DFT results

We ran DFT (r2SCAN) on an O atom (bonded to 2 Ga and 1 Zn; 3.92 Å from the defect) at an O vacancy holding two H (charge 0; as two H on metals; the missing O was bonded to 2 Ga and 1 Zn; nearest metals Ga at 1.7 Å, Ga at 1.9 Å, Zn at 2.0 Å, Zn at 3.0 Å and Ga at 3.1 Å) in amorphous Ga-Zn-O with Ga:Zn = 2:1 (remark: such values missed their lab check; a learned potential made the glass) and found that its electric quadrupole coupling constant C_Q of the O-17 nucleus is 3.28 MHz and its quadrupole asymmetry parameter η is 0.62.

We ran DFT (r2SCAN) on an O atom (bonded to 3 In at 2.09 to 2.15 Å) in amorphous In-Zn oxide (In:Zn = 5:1) (defect-free, quenched sample 4) (remark: such values missed their lab check; a learned potential made the glass) and found that its electric quadrupole coupling constant C_Q of the O-17 nucleus is 5.36 MHz and its quadrupole asymmetry parameter η is 0.67.

We ran HSE06 on r2SCAN geometries on an O atom (bonded to 1 In and 2 Ga; 2.97 Å from the defect) at interstitial H (charge -1; as H on metal; nearest metals Ga at 1.5 Å, In at 2.2 Å, Ga at 2.7 Å, Ga at 3.1 Å and Ga at 3.2 Å) in amorphous In-Ga-O with In:Ga = 1:5 (remark: such values missed their lab check; a learned potential made the glass; usually not the lowest form at this charge) and found that its electric quadrupole coupling constant C_Q of the O-17 nucleus is 5.04 MHz.